{"formula": "H-decorated V_O near the interface between the (100) face of orthorhombic Hf0.5Zr0.5O2 and amorphous SiO2", "case": "in o-Hf0.5Zr0.5O2, 0.3 Å away from interface 2", "xc": "r2SCAN", "remark": "one site in one model; the defect moves or rebonds away from this site; the passivant doesn't stay bonded at the defect; a nearby site is lower; a lower state of another sort isn't counted; includes a wider rearrangement of the stack; its depth differs with its charge; not checked against measurements", "binding energy (positive if bound) relative to interstitial H 2.8 Å into the amorphous SiO2 (Fermi level at the VBM of orthorhombic Hf0.5Zr0.5O2) [eV]": -0.40}